First-principles data

According to MACE-MPA-0 (machine-learned potential), Fe4Co (Fmmm) (-2% uniaxial strain along [010]) has an energy relative to the unstrained cell of 4.060 meV/atom and a uniaxial stress, positive in tension of -5.434 GPa.